the PtSi$_{2}$Zr$_{2}$(100) surface [P4/mbm] (6.3 Å thin film) was studied in PET-OMat-S (machine-learned potential), where its surface energy γ equals 1.83 J m⁻². Sc2SbS [Pnma] was studied in WC (remark: doubtful: it includes the strain energy of another functional's geometry), where its formation energy from the elements equals -1.56 eV atom⁻¹. the LaPSZn(11-20) surface [R-3m] (6.5 Å thin film) was studied in PBEsol, where its ionization potential equals 4.29 eV. Within SCAN+rVV10, a neutral missing vanadium atom (Va$_\text{V}$) (next to 3 C and 3 N) in C$_{2}$N$_{3}$Nb$_{3}$V$_{2}$ [P3m1] (relative to the pure elements, supercell of 40 atoms) (remark: doubtful: it includes the strain energy of another functional's geometry) is found to have a ΔE$_{f}$ of 4.27 eV. Within r2SCAN+SOC, a neutral missing Sn atom (VSn) in ScSn$_{2}$Zr$_{3}$ [P-4m2] (24-atom supercell) is found to have a mean density of states in a window of roughly ±0.4 eV centred on E$_{F}$ of 0.892 states/eV per atom. The (10-10) surface of Nb3CN2 [P-62m] (13.3 Å film) was studied in r2SCAN, where its surface energy γ equals 2.83 J m⁻². Within vdW-DF3-opt1, Si-site Cu (CuSi) in Sc$_{5}$Si$_{3}$ [P6$_{3}$/mcm] (site fraction 1/12) (remark: doubtful: it includes the strain energy of another functional's geometry) is found to have a substitution energy E$_{sub}$ of 2.01 eV. Within r2SCAN+rVV10, MnNiS$_{4}$ [C2/m] is found to have a magnetization M of 0.44 Bohr magnetons per atom. Within MGGAC, a neutral interstitial H atom (H$_\text{i}$) in AgCu$_{2}$Ni [I4/mmm] (32-atom supercell) is found to have a mean density of states in a window of roughly ±0.4 eV centred on E$_{F}$ of 0.493 states/eV per atom. Within HSE06, the SSeTeZn$_{3}$(100) surface [Imm2] (10.1 Å thin film) is found to have a theoretical min. direct gap of 2.412 eV. Ag$_{3}$GaMgZn [P2$_{1}$/m] was studied in HSE06, where its mean density of states in a window of roughly ±0.4 eV centred on E$_{F}$ equals 0.241 states/eV per atom. Within r2SCAN+SOC, a neutral missing Pt atom (VPt) in BaIn$_{5}$Pt [P4/mmm] (28-atom supercell) is found to have a mean density of states in a window of roughly ±0.4 eV centred on E$_{F}$ of 0.387 states/eV per atom. the Cd$_{5}$Se$_{3}$Te$_{2}$(010) surface [R3m] (8.8 Å thin film) was studied in PBEsol, where its ionization potential equals 5.51 eV. A neutral Ca-on-Zn antisite in BaCa2ZnSe4 [Cmcm] (32-atom cell, from the pure elements) was studied in r2SCAN+rVV10, where its ΔE$_{f}$ equals -1.41 eV. Within r2SCAN, Ru-site Cr (CrRu) in Ba$_{3}$O$_{9}$Ru$_{2}$Zr [P6$_{3}$/mmc] (site fraction 1/4) (remark: doubtful) is found to have a substitution energy E$_{sub}$ of -3.90 eV. Within HSE06, S$_{5}$TeZn$_{6}$ [P31m] is found to have a formation energy from the elements of -0.86 eV atom⁻¹.